First-principles data

[transition-state theory on HSE06-D3(BJ)//r2SCAN+rVV10] Cu native-oxide surrogate, Cu2O(100) with 5.6 bridging OH per square nanometer, reaction Ru(cymene)(chd) → C16H21Ru* + H* (by C-H scission; Ru(cymene)(chd) = (1,3-cyclohexadiene)(p-cymene)ruthenium), surface cell area 1.43 nm², p = 10 Pa (remark: r2SCAN+rVV10 missed its lab check on sticking probabilities; a by-product's leaving isn't counted; a lower path may exist; crowded by its periodic images; the product can fall back, so it assumes a further step that takes 1 s; with estimated vibrations): log10 of the site-normalised net rate (s⁻¹) at 150 °C, parallel reactions not considered = -21.3, log10 of the site-normalised net rate (s⁻¹) at 250 °C, parallel reactions not considered = -18.9, log10 of the site-normalised net rate (s⁻¹) at 350 °C, parallel reactions not considered = -18.5, log10 of the site-normalised net rate (s⁻¹) at 450 °C, parallel reactions not considered = -18.2
[HSE] SiO2 on 4H-SiC(1-100), Si atom (bonded to 4 C at 1.87 to 1.93 Å; 1.0 Å into the 4H-SiC from the interface) in a stack (remark: one small model of the interface): IAO partial charge on Si in the ground state = 1.06 e
[HSE] aluminium nitride, interstitial oxygen (remark: a lower state may be missing; the host's gap may be too narrow; this method missed its lab check): (+1/0) CTL above the VBM = 1.10 eV, (+1/0) CTL below the CBM = 4.50 eV, (0/−2) CTL above the VBM = 3.31 eV, (0/−2) CTL below the CBM = 2.29 eV
[ωB97M-V//ωB97X-D3(BJ)] the gas-phase dissociation FeF2(CO)⁻ → FeF2⁻ + CO (remark: not checked against measurements; spin-contaminated): ΔE of dissociation at 0 K = 0.41 eV